Calculated properties

formula; space group; functional; calculated least direct gap [eV]; calculated band gap with spin-orbit coupling [eV]
LiSr2Mg2AlN4; P1, No. 1; DFT-HSE06; 2.83; 2.83